DFT results

With HISS+SOC, we obtain for the (010) surface of SrAgBiSe3 in P21/m (10.4 Å film) a calculated band gap of 1.89 eV.

Calculations on a Hg$_3$ZnSe$_2$Te$_2$(11$\bar{2}$0) slab in R3m (4.4 Å slab) with HISS yield a calculated band gap of 2.44 eV.

With PBEsol, we obtain for a Si(010) slab in P2$_1$/m (slab thickness 5.8 Å, H-passivated) a calculated band gap of 2.23 eV. As measured, bulk Si (Fd-3m) has a band gap of 1.11 eV (300 K).

With OFR2, we obtain for Nb$_2$Ru in I4/mmm a calculated band gap of 0.00 eV.

Calculations on a Ti$_2$Co$_2$Pd(100) slab in P4/mbm (10.1 Å slab) with PBEsol yield a calculated band gap of 0.00 eV.

With PBEsol, we obtain for a Mn$_2$Co$_2$SiGe(11$\bar{2}$0) slab in P$\bar{6}$m2 (4.0 Å slab) a calculated band gap of 0.00 eV.

Calculations on LaBiO$_3$ in Pnma with r2SCAN yield a calculated band gap of 3.23 eV.

With HSE06, we obtain for Sc$_2$MoSi$_2$ in P4/mbm a calculated band gap of 0.00 eV.

With HSE06, we obtain for LaCoNiP$_2$ in I$\bar{4}$m2 a calculated band gap of 0.00 eV.

Calculations on an YInSe$_3$(11$\bar{2}$0) slab in R3c (3.5 Å slab) with PBEsol yield a calculated band gap of 0.74 eV.

With rVV10, we obtain for MgMn$_2$O$_8$ in P$\bar{3}$m1 a calculated band gap of 1.49 eV.

With HSE12s, we obtain for a Rb$_2$MgFeH$_6$(11$\bar{2}$0) slab in P$\bar{3}$m1 (6.0 Å slab) a calculated band gap of 2.90 eV.